DFT results

| Compound | Symmetry | Method | Remark | Result |
|---|---|---|---|---|
| Zr3TaMo4C8 | P63/mmc | r2SCAN | - | density 8.64 g/cm³; energy above competing phases 40 meV/atom; cohesive energy 7.30 eV/atom; states at Fermi level 0.18 per eV per atom |
| K8Zn4Ge4O15(O2) | P21 | r2SCAN | - | volume 15 Å³ per atom |
| CdAl2O4 | Pnma | r2SCAN | - | electronic permittivity 3.72; lowest optical vibration at Γ 78 cm⁻¹; highest vibration at Γ, with the longitudinal shift 783 cm⁻¹ |
| CsPbF3 | Pnma | HSE06 | - | net moment 0.0 μB per atom |
| B3AsP2 | P3m1 | r2SCAN | - | density 3.80 g/cm³; energy above competing phases 44 meV/atom; cohesive energy 5.01 eV/atom |
| YMg5Zn14O(OH)20F19 | P1 | r2SCAN | - | energy of formation -2.1 eV per atom |
| PbPa2O6 | P-31m | r²SCANh | - | calculated least direct gap 3.89 eV; density 8.28 g/cm³; energy above competing phases 136 meV/atom |
| EuAg7ZnIn7Te12Se4 | P1 | r²SCAN+rVV10 | - | volume 32 Å³ per atom |
| SrCu2O4 | P4/mnc | r²SCAN+U | - | bulk modulus 70 GPa |
| Al4AsP3 | P63mc | r2SCAN | - | net moment 0.0 μB per atom |
| B4As3P | I-42m | r2SCAN | - | net moment 0.0 μB per atom |
| NH4TlGe2Cl6 | P21 | r²SCAN+rVV10 | - | calculated least direct gap 3.79 eV |
| Ni4AlSi3 | R3 | r2SCAN | - | energy of formation -0.5 eV per atom |
| Sr4Ni3O10 | Pbca | r2SCAN | - | volume 12 Å³ per atom |
| Mg4Ti3O10 | C2 | HSE06 | - | static permittivity 21 |
| NiCo3Sn6Te6 | P1 | r2SCAN | the magnetic order is undecided | largest atomic moment 0.23 μB; magnetisation 0.02 T; size of the spin polarisation at Fermi level 23 %; lead of parallel spins over the best other order 0.0 meV per magnetic atom |